Computed values

The reaction Ru(tmm)(CO)3 → Ru(tmm)(CO)2* + CO* (Ru(tmm)(CO)3 = tricarbonyl(trimethylenemethane)ruthenium) at a full inhibitor layer of benzenethiol (bound by PhSH → C6H5S* + ½ H2; 5.4 per nm²) on clean Cu(111) (1.48 nm² supercell) was studied in rev-vdW-DF2//r²SCAN+rVV10 (remark: not checked against measurements; a surface atom is drawn up, over an unknown barrier; from a constrained structure, not a true saddle), where its ΔE‡ relative to the separated reactants equals 2.57 eV, its activation energy from the adsorbed state equals 2.94 eV and its shift of the transition-state energy by the inhibitor, inhibited less uninhibited surface, each at its best site equals 2.64 eV.
Within r²SCAN+rVV10, the reaction Hf(NMe2)4 → Hf(NMe2)3* + NMe2* (Hf(NMe2)4 = tetrakis(dimethylamido)hafnium) at a full inhibitor layer of acetic acid (bound by AcOH → C2H3O2* + ½ H2; 7.6 per nm²) on clean Ru(0001) (1.57 nm² supercell) (remark: not checked against measurements; from a constrained structure, not a true saddle; the inhibitors move aside, over an unknown barrier) is found to have a ΔE‡ relative to the separated reactants of 4.40 eV, an activation energy from the adsorbed state of 4.98 eV and a shift of the transition-state energy by the inhibitor, inhibited less uninhibited surface, each at its best site of 7.59 eV.
Within r²SCAN+rVV10, the reaction Mo(NtBu)2(NMe2)2 → Mo(NtBu)(NMe2)2* + NtBu* (Mo(NtBu)2(NMe2)2 = bis(tert-butylimido)bis(dimethylamido)molybdenum) at a full inhibitor layer of aniline (bound by aniline → C6H6N* + ½ H2; 2.0 per nm²) on clean W(110) (1.48 nm² supercell) (remark: not checked against measurements; an unconfirmed saddle) is found to have a ΔE‡ relative to the separated reactants of 1.30 eV, an activation energy from the adsorbed state of 2.45 eV and a shift of the transition-state energy by the inhibitor, inhibited less uninhibited surface, each at its best site of 6.48 eV.
The reaction MoCl5 → MoCl5* (between the inhibitors) at a full inhibitor layer of 1-hexyne (bound by BuCCH → C6H9* + ½ H2; 5.6 per nm²) on pristine (100) surface of TiN (1.78 nm² supercell) was studied in r²SCAN+rVV10 (remark: not checked against measurements; the inhibitors move aside, over an unknown barrier; the top may be a constrained point on the way into the layer), where its ΔE‡ relative to the separated reactants equals -0.43 eV.